Calculated properties

formula & symmetry & case & method & remark & result & lab value \\
\hline
Cs2NbBr2I4 & I4/mmm & neutral Nb vacancy, 36-atom cell, from the pure elements & r2SCAN meta-GGA & - & formation energy 4.25 eV & - \\
tetragonal Be$_{12}$Au & I4/mmm & Cu$_{Au}$ center, 1 in every 4 substituted & DFT (PBEsol) & - & substitution energy 0.43 eV & - \\
monoclinic SrPt$_3$P & C2/m & neutral Pt$_{i}$ center, 30 atoms per supercell & DFT (PBEsol) & - & density of states within about 0.4 eV of the Fermi level 0.316 states/eV per atom & - \\
tetragonal NbWO$_4$ & I4$_1$md & neutral V$_{W}$ center, 36 atoms per supercell & r2SCAN meta-GGA & - & density of states within about 0.4 eV of the Fermi level 0.271 states/eV per atom & - \\
In10N2As5PSb2 & Pm & - & PET-OMAD-S (machine-learned potential) & doubtful: the cell and its end members may not have kept one structure & energy of mixing from In5NAs3Sb and In5NP3Sb in the R3m structure 1.716 meV/atom & - \\
orthorhombic B$_4$P$_3$As & Amm2 & neutral V$_{B}$ center (next to 1 As and 3 P), 32 atoms per supercell & r2SCAN meta-GGA & doubtful: the moment doesn't fit the electron count, so bands are partly filled on this k-mesh & computed widest gap near the Fermi level 0.228 eV; computed gap between filled and empty levels 0.000 eV & - \\
rhombohedral Sr$_3$Gd$_4$O$_9$ & R3 & neutral V$_{Gd}$ center (site 4 of 4), 32-atom simulation cell, with respect to the elemental phases & r2SCAN meta-GGA & doubtful: it includes the strain energy of another functional's geometry & formation energy 12.11 eV & - \\
L12 PtNi$_3$ & - & Be$_{Ni}$ center, 1 in every 24 substituted & PET-OMat-S (machine-learned potential) & - & substitution energy -0.75 eV & - \\
trigonal Ga$_2$AlN$_2$P & P3m1 & - & r2SCAN meta-GGA & - & lattice constant a 3.364 Å; lattice constant c 8.450 Å & - \\
tetragonal CaYS$_2$ & P4/mmm & (110) facet, slab thickness = 8.3 Å & HSE06 hybrid DFT & - & density of states within about 0.2 eV of the Fermi level 0.204 states/eV per atom & - \\
hexagonal Hf$_6$PdGa$_2$ & P-62m & (10-10) facet, slab thickness = 20.2 Å & r2SCAN meta-GGA & - & mean distance to the nearest neighbour 2.800 Å; distance between the film's outermost nuclei 18.86 Å; shortest distance between two atoms 2.673 Å & - \\
rhombohedral ordered Mg$_{0.25}$Cd$_{0.25}$Hg$_{0.5}$Te & R3m & (11-20) facet, slab thickness = 6.9 Å & r2SCAN+SOC & doubtful: it includes the strain energy of another functional's geometry & surface energy 0.25 J/m² & - \\
tetragonal Ti$_2$Au$_3$ & P4/nmm & (100) facet, slab thickness = 6.7 Å & DFT (PBEsol) & - & mean distance to the nearest neighbour 2.664 Å; distance between the film's outermost nuclei 5.053 Å; shortest distance between two atoms 2.624 Å & - \\
Li2CaI4 & C2/m & (010) surface, 11.4 Å film & r2SCAN meta-GGA & - & computed smallest direct gap 3.676 eV & - \\
Ag2SiSeTe2 & Cm & Ga substituting for Si, 1 in 6 & DFT (PBEsol) & - & computed widest gap near the Fermi level 0.226 eV; computed gap between filled and empty levels 0.000 eV & - \\
CaGa4O7 & C2/c & - & DFT-LDA & - & formation energy -2.47 eV per atom & - \\
tetragonal MgZn$_2$WN$_4$ & I-42m & (100) facet, slab thickness = 11.7 Å & DFT (PBEsol) & - & electron affinity 5.45 eV & - \\
monoclinic Cu$_2$NiSnO$_4$ & P2/m & neutral O$_{i}$ center, 32 atoms per supercell & N12 & - & net spin moment of the cell 9.947 μB; largest spin moment on one atom 1.483 μB & - \\
monoclinic Pb$_2$HgS$_3$ & C2/m & - & HSE06 hybrid DFT & - & computed band gap 1.17 eV & - \\
CrB-type molybdenum monoboride & - & Au$_{Mo}$ center, 7.14% Au substitution & DFT (PBEsol) & - & density of states within about 0.4 eV of the Fermi level 0.429 states/eV per atom & - \\
monoclinic ordered Mg$_{2.5}$Zn$_{0.5}$In & C2/m & neutral Zn$_{Mg}$ center (next to 8 Mg and 4 Zn), 32-atom simulation cell, with respect to the elemental phases & r2SCAN+rVV10 & - & formation energy -0.08 eV & - \\
tetragonal CsTl$_2$NbTe$_4$ & I-42m & - & DFT (PBEsol) & - & volume 37.8 Å³ per atom & - \\
NbPt3 & P21/m & Mn substituting for Pt (site 1 of 4), 4.17% Mn & r2SCAN meta-GGA & - & density of states within about 0.4 eV of the Fermi level 0.485 states/eV per atom; spin polarisation near the Fermi level -9.45 %; net spin moment of the cell 3.583 μB; largest spin moment on one atom 3.950 μB & - \\
monoclinic AlTaNbW$_5$ & Pm & - & LAK & - & computed band gap 0.00 eV & - \\
VNb2TaC4 & R-3m & B substituting for C (next to 3 Nb and 3 Ta), 1 in 16 & r2SCAN+SOC & - & substitution energy 0.11 eV & - \\
rhombohedral ordered Cd$_{0.8}$Zn$_{0.2}$S$_{0.2}$Se$_{0.8}$ & R3m & neutral S$_{Se}$ center (site 1 of 4), 30-atom simulation cell, with respect to the elemental phases & DFT-LDA & doubtful: it includes the strain energy of another functional's geometry & formation energy -0.20 eV & - \\
monoclinic InGa$_5$AsSb$_5$ & P2 & neutral V$_{Ga}$ center (site 1 of 3), 24 atoms per supercell & HSE06 hybrid DFT & - & computed widest gap near the Fermi level 0.266 eV; computed gap between filled and empty levels 0.000 eV & - \\
Se & Cmcm & (100) surface, 12.4 Å film & PBEsol+D3(BJ) & doubtful & density of states within about 0.2 eV of the Fermi level 0.257 states/eV per atom & - \\
orthorhombic ordered In$_{0.25}$Al$_{0.75}$As$_{0.25}$P$_{0.75}$ & Pmm2 & - & GFN1-xTB (tight binding) & - & bulk modulus 68 GPa & - \\
HfNbO4 & P-421m & F substitutional on O (F_O) (next to 2 Hf and 1 Nb), 1 in 16 & DFT (PBEsol) & - & substitution energy 0.65 eV & - \\
tetragonal Sr$_2$MgIn$_7$ & P-4m2 & neutral C$_{i}$ center, 30-atom simulation cell, with respect to the elemental phases & DFT (PBEsol) & - & formation energy 3.25 eV & - \\
tetragonal InP (indium phosphide) & P4$_2$/mnm & (100) facet, slab thickness = 10.8 Å & HSE12s & - & computed band gap 1.87 eV & bulk InP (phase not stated): band gap 1.42 eV (direct, at low temperature) \\